glaserite-type K1.5Na0.5CrO4, +2% biaxial strain in the (10-10) plane, other dimensions held | GGA-PBEsol | energy difference ΔE with respect to the unstrained lattice: 2.353 meV/atom | half-trace of the in-plane stress tensor (compression negative): 1.401 GPa
FePtPdNi [Pmmm], +2.4% biaxial strain in the (010) plane, other dimensions held | GGA-PBE (remark: doubtful) | energy difference ΔE with respect to the unstrained lattice: 18.61 meV/atom
GeSc2Se2Te2 [#119], -2.4% biaxial strain in the (001) plane | PET-OMat-S (machine-learned potential) | energy difference ΔE with respect to the unstrained lattice: 14.44 meV/atom | half-trace of the in-plane stress tensor (compression negative): -3.887 GPa
ordered AlP0.75As0.25 [#38], -1% biaxial strain in the (001) plane | GFN1-xTB (tight binding) | energy difference ΔE with respect to the unstrained lattice: 1.341 meV/atom | half-trace of the in-plane stress tensor (compression negative): -1.015 GPa